Simulation summary

crystal & case & functional & remark & result \\
\hline
amorphous 1:3:2 indium-gallium-zinc oxide & O atom (bonded to 3 Ga; 2.56 Å from the defect) at interstitial H (charge -1; as H on metal; nearest metals Ga at 1.5 Å, Zn at 2.6 Å, Ga at 3.0 Å, Ga at 3.0 Å and Ga at 3.1 Å) & r2SCAN & such values missed their lab check; a learned potential made the glass; usually not the lowest form at this charge & NQCC C_Q for ¹⁷O 4.96 MHz; ηQ 0.60 \\
amorphous 3:1:2 indium-gallium-zinc oxide & O atom (bonded to 3 In and 1 Zn at 1.90 to 2.27 Å), defect-free, quenched sample 6 & r2SCAN & such values missed their lab check; a learned potential made the glass; the sign means little, as η is near 1 & NQCC C_Q for ¹⁷O -1.52 MHz; ηQ 0.94 \\
amorphous In-Ga-Zn oxide (In:Ga:Zn = 3:1:1) & O atom (bonded to 3 In and 1 Zn; 3.59 Å from the defect) at interstitial H (charge -1; as a hydroxyl; nearest metals In at 2.5 Å, Zn at 2.7 Å, In at 2.7 Å, In at 2.8 Å and Zn at 3.1 Å) & HSE06 on r2SCAN geometries & such values missed their lab check; a learned potential made the glass; it may ionize in a larger cell; metals trap two of the electrons, and in HSE06 such forms are almost never as stable as charge +1 & NQCC C_Q for ¹⁷O 2.18 MHz \\
amorphous 5:1:6 indium-gallium-zinc oxide & O atom (neighbours Ga at 1.85 Å (which has 4 O), In at 2.03 Å (5 O), In at 2.18 Å (5 O); 2.85 Å from the defect) at an O vacancy holding one H (charge +1; as H on metal; the missing O was bonded to 3 In; nearest metals In at 2.1 Å, In at 2.3 Å, In at 2.6 Å, In at 2.9 Å and In at 3.3 Å) & HSE06 on r2SCAN geometries & such values missed their lab check; a learned potential made the glass & NQCC C_Q for ¹⁷O 5.54 MHz; ηQ 0.27 \\
low-density a-InGaZnO4 (ρ = 4.75 g/cm³) & O atom (bonded to 2 In and 1 Zn; 3.91 Å from the defect) at an O vacancy (charge 0; the missing O was bonded to 2 In and 1 Ga; nearest metals Ga at 1.4 Å, In at 1.7 Å, In at 2.3 Å, Ga at 3.3 Å and Zn at 3.8 Å) & LAK on r2SCAN geometries & such values missed their lab check; a learned potential made the glass & NQCC C_Q for ¹⁷O 3.85 MHz \\
amorphous In-Ga-Zn oxide (In:Ga:Zn = 4:1:1) & O atom (bonded to 4 In; 2.90 Å from the defect) at an O vacancy (charge 0; the missing O was bonded to 3 In and 1 Zn; nearest metals Zn at 1.9 Å, In at 2.0 Å, In at 2.1 Å, In at 2.3 Å and In at 3.7 Å) & r2SCAN & such values missed their lab check; a learned potential made the glass; it may ionize in a larger cell & NQCC C_Q for ¹⁷O 1.09 MHz; ηQ 0.67 \\
amorphous 2:3:1 indium-gallium-zinc oxide & O atom (bonded to 2 In and 1 Ga; 3.27 Å from the defect) at interstitial H (charge +1; as a hydroxyl; nearest metals Ga at 2.4 Å, Ga at 2.5 Å, Ga at 2.8 Å, Ga at 2.8 Å and In at 3.2 Å) & HSE06 on r2SCAN geometries & such values missed their lab check; a learned potential made the glass & NQCC C_Q for ¹⁷O 5.59 MHz \\
amorphous In-Ga oxide (In:Ga = 1:1) & O atom (of a hydroxyl; neighbours In at 2.18 Å (which has 6 O), In at 2.19 Å (6 O); H at 0.981 Å; 0.98 Å from the defect) at interstitial H (charge +1; as a hydroxyl; nearest metals In at 2.7 Å, In at 2.7 Å, In at 2.7 Å, Ga at 3.0 Å and In at 3.3 Å) & HSE06 on r2SCAN geometries & such values missed their lab check; a learned potential made the glass & NQCC C_Q for ¹⁷O -5.04 MHz; ηQ 0.70 \\
a-GaZnO (Ga:Zn = 1:5) & O atom (bonded to 1 Ga and 3 Zn at 1.83 to 2.10 Å), defect-free, quenched sample 2 & HSE06 on r2SCAN geometries & such values missed their lab check; a learned potential made the glass & NQCC C_Q for ¹⁷O -2.62 MHz \\
amorphous 1:2:1 indium-gallium-zinc oxide & O atom (bonded to 1 Ga and 2 Zn; 2.76 Å from the defect) at interstitial H (charge -1; as a hydroxyl; nearest metals Zn at 2.3 Å, Ga at 2.4 Å, Zn at 2.9 Å, In at 2.9 Å and Ga at 3.0 Å) & HSE06 on r2SCAN geometries & such values missed their lab check; a learned potential made the glass; metals trap two of the electrons, and in HSE06 such forms are almost never as stable as charge +1; includes a lasting rearrangement of the glass & NQCC C_Q for ¹⁷O 4.49 MHz \\
amorphous 3:2:1 indium-gallium-zinc oxide & O atom (bonded to 2 In and 1 Ga; 3.15 Å from the defect) at interstitial H (charge -1; as H on metal; nearest metals Zn at 1.8 Å, In at 1.9 Å, Ga at 2.9 Å, Zn at 3.1 Å and In at 3.1 Å) & LAK on r2SCAN geometries & such values missed their lab check; a learned potential made the glass; usually not the lowest form at this charge & NQCC C_Q for ¹⁷O 5.53 MHz \\
amorphous 2:2:1 indium-gallium-zinc oxide & O atom (bonded to 2 In and 1 Ga; 3.39 Å from the defect) at interstitial H (charge -1; as a hydroxyl; nearest metals Ga at 2.7 Å, Zn at 2.7 Å, In at 2.9 Å, In at 2.9 Å and In at 3.1 Å) & LAK on r2SCAN geometries & such values missed their lab check; a learned potential made the glass; metals trap two of the electrons, and in HSE06 such forms are almost never as stable as charge +1 & NQCC C_Q for ¹⁷O 5.55 MHz \\
a-InZnO (In:Zn = 1:1) & O atom (bonded to 3 In at 2.01 to 2.12 Å), defect-free, quenched sample 4 & r2SCAN with semicore states & such values missed their lab check; a learned potential made the glass & NQCC C_Q for ¹⁷O 4.67 MHz \\
a-GaZnO (Ga:Zn = 2:1) & O atom (bonded to 2 Ga and 2 Zn at 1.83 to 2.19 Å), defect-free, quenched sample 1 & LAK on r2SCAN geometries & such values missed their lab check; a learned potential made the glass; the sign means little, as η is near 1 & NQCC C_Q for ¹⁷O -3.44 MHz \\
amorphous Ga-Zn oxide (Ga:Zn = 1:2) & O atom (bonded to 2 Ga and 2 Zn; 3.26 Å from the defect) at an O vacancy holding two H (charge +2; as one H on metal and a hydroxyl; the missing O was bonded to 1 Ga and 3 Zn; nearest metals Ga at 1.9 Å, Zn at 1.9 Å, Zn at 2.1 Å, Zn at 2.8 Å and Zn at 3.3 Å) & HSE06 on r2SCAN geometries & such values missed their lab check; a learned potential made the glass & NQCC C_Q for ¹⁷O 1.99 MHz \\
amorphous 1:3:6 indium-gallium-zinc oxide & O atom (bonded to 1 Ga and 2 Zn; 2.64 Å from the defect) at an O vacancy (charge 0; the missing O was bonded to 2 Ga and 1 Zn; nearest metals Ga at 1.3 Å, Ga at 1.3 Å, Zn at 3.0 Å, Zn at 3.0 Å and Zn at 3.5 Å) & HSE06 on r2SCAN geometries & such values missed their lab check; a learned potential made the glass; includes a lasting rearrangement of the glass & NQCC C_Q for ¹⁷O 4.54 MHz \\
a-InGaO (In:Ga = 1:2) & O atom (bonded to 2 In and 1 Ga; 2.38 Å from the defect) at interstitial H (charge -1; as H on metal; nearest metals In at 1.8 Å, In at 2.0 Å, Ga at 2.8 Å, In at 3.0 Å and In at 3.6 Å) & r2SCAN & such values missed their lab check; a learned potential made the glass; usually not the lowest form at this charge; includes a lasting rearrangement of the glass & NQCC C_Q for ¹⁷O 6.65 MHz; ηQ 0.20 \\
amorphous In-Ga-Zn oxide (In:Ga:Zn = 4:2:3) & O atom (bonded to 2 In, 1 Ga and 1 Zn at 1.92 to 2.30 Å), defect-free, quenched sample 2 & HSE06 on r2SCAN geometries & such values missed their lab check; a learned potential made the glass & NQCC C_Q for ¹⁷O -2.79 MHz \\
amorphous In-Ga oxide (In:Ga = 3:1) & O atom (bonded to 2 In and 1 Ga at 1.86 to 2.15 Å), defect-free, quenched sample 4 & HSE06 on r2SCAN geometries & such values missed their lab check; a learned potential made the glass & NQCC C_Q for ¹⁷O 5.44 MHz \\
amorphous Ga2O3 & O atom (bonded to 3 Ga at 1.81 to 1.91 Å), defect-free, quenched sample 1 & r2SCAN with semicore states & such values missed their lab check; a learned potential made the glass & NQCC C_Q for ¹⁷O 5.70 MHz \\
amorphous In-Ga-Zn oxide (In:Ga:Zn = 5:1:3) & O atom (neighbours In at 2.12 Å (which has 6 O), In at 2.14 Å (6 O), In at 2.20 Å (5 O), In at 2.25 Å (6 O); 2.53 Å from the defect) at interstitial H (charge -1; as H on metal; nearest metals In at 1.9 Å, In at 1.9 Å, In at 2.5 Å, In at 2.8 Å and Zn at 3.3 Å) & HSE06 on r2SCAN geometries & such values missed their lab check; a learned potential made the glass; usually not the lowest form at this charge; the sign means little, as η is near 1 & NQCC C_Q for ¹⁷O 1.74 MHz; ηQ 0.92 \\
amorphous In-Ga-Zn oxide (In:Ga:Zn = 1:1:4) & O atom (bonded to 4 Zn; 3.06 Å from the defect) at an O vacancy holding two H (charge +2; as one H on metal and a hydroxyl; the missing O was bonded to 1 Ga and 2 Zn; nearest metals Ga at 1.8 Å, Zn at 1.9 Å, Zn at 2.9 Å, Ga at 3.3 Å and Zn at 3.4 Å) & r2SCAN & such values missed their lab check; a learned potential made the glass & NQCC C_Q for ¹⁷O -2.57 MHz; ηQ 0.49 \\
amorphous 2:1:2 indium-gallium-zinc oxide & O atom (bonded to 2 In, 1 Ga and 1 Zn; 3.00 Å from the defect) at interstitial H (charge +1; as a hydroxyl; nearest metals In at 2.6 Å, Zn at 2.7 Å, In at 2.7 Å, In at 2.7 Å and In at 2.8 Å) & LAK on r2SCAN geometries & such values missed their lab check; a learned potential made the glass & NQCC C_Q for ¹⁷O -1.54 MHz \\
amorphous 2:1:1 indium-gallium-zinc oxide & O atom (bonded to 2 In and 1 Zn; to 2 In, 1 Ga and 1 Zn without the defect; 2.85 Å from the defect) at an O vacancy (charge +2; the missing O was bonded to 4 In; nearest metals In at 2.1 Å, In at 2.5 Å, In at 2.6 Å, In at 2.7 Å and Zn at 3.6 Å) & r2SCAN & such values missed their lab check; a learned potential made the glass & NQCC C_Q for ¹⁷O 3.15 MHz; ηQ 0.25 \\
amorphous In-Zn oxide (In:Zn = 1:2) & O atom (bonded to 1 In and 2 Zn; 2.83 Å from the defect) at interstitial H (charge -1; as a hydroxyl; nearest metals Zn at 2.4 Å, In at 2.4 Å, In at 2.8 Å, Zn at 3.0 Å and In at 3.0 Å) & HSE06 on r2SCAN geometries & such values missed their lab check; a learned potential made the glass; it may ionize in a larger cell; metals trap two of the electrons, and in HSE06 such forms are almost never as stable as charge +1 & NQCC C_Q for ¹⁷O 5.34 MHz \\
amorphous 10:1:1 indium-gallium-zinc oxide & O atom (bonded to 4 In at 2.09 to 2.29 Å), defect-free, quenched sample 4 & r2SCAN with semicore states & such values missed their lab check; a learned potential made the glass & NQCC C_Q for ¹⁷O 2.18 MHz \\
a-InZnO (In:Zn = 5:1) & O atom (bonded to 3 In; to 3 In and 1 Zn without the defect; 3.63 Å from the defect) at an O vacancy holding one H (charge +1; as H on metal; the missing O was bonded to 4 In; nearest metals In at 2.0 Å, In at 2.2 Å, In at 2.8 Å, In at 3.0 Å and In at 3.6 Å) & HSE06 on r2SCAN geometries & such values missed their lab check; a learned potential made the glass & NQCC C_Q for ¹⁷O 4.09 MHz \\
a-InZnO (In:Zn = 1:3) & O atom (bonded to 4 Zn; 2.70 Å from the defect) at interstitial H (charge -1; as H on metal; nearest metals Zn at 1.7 Å, Zn at 1.7 Å, Zn at 2.9 Å, In at 2.9 Å and Zn at 3.1 Å) & LAK on r2SCAN geometries & such values missed their lab check; a learned potential made the glass; usually not the lowest form at this charge & NQCC C_Q for ¹⁷O 3.22 MHz \\
amorphous In-Zn oxide (In:Zn = 2:1) & O atom (bonded to 4 In at 2.14 to 2.28 Å) (the highest in coupling of 3 such), defect-free, quenched sample 1 & HSE06 on r2SCAN geometries & such values missed their lab check; a learned potential made the glass & NQCC C_Q for ¹⁷O 3.18 MHz \\
a-GaZnO (Ga:Zn = 5:1) & O atom (bonded to 2 Ga and 1 Zn; 2.94 Å from the defect) at an O vacancy holding two H (charge +2; as one H on metal and a hydroxyl; the missing O was bonded to 3 Ga; nearest metals Ga at 1.8 Å, Ga at 1.9 Å, Ga at 2.2 Å, Ga at 3.4 Å and Ga at 3.7 Å) & LAK on r2SCAN geometries & such values missed their lab check; a learned potential made the glass & NQCC C_Q for ¹⁷O 5.55 MHz \\